RbAgAc2F8 [No. 47] by r²SCAN => volume per atom 18.2 Å3/atom
KLaAu2Bi2 [P-3m1] by r2SCAN+rVV10 => volume per atom 30.5 Å3/atom
Ba2RhAs [No. 11] by r2SCAN+rVV10 => volume per atom 29.6 Å3/atom
Nb2Cr3Mn [No. 166] by r²SCAN => volume per atom 14.1 Å3/atom
Sc4Ti2Ga3N3 [No. 15] by r²SCAN => volume per atom 14.7 Å3/atom
Al2AsS4 [P4/nnc] by r²SCAN => volume per atom 22.4 Å3/atom
Ba2MgGa2 [No. 71] by r²SCAN => volume per atom 33.6 Å3/atom
BaCa2RuO5 [No. 71] by r²SCAN => volume per atom 13.9 Å3/atom